Simulation summary

At the ωB97X-D3(BJ) level, gaseous SiCpF3⁻ (doublet, anion of: (cyclopentadienyl)trifluorosilane) (remark: the ion is at best metastable) shows a θ_min(F–Si–F) of 96 degrees and a maximum F–Si–F valence angle of 102 degrees.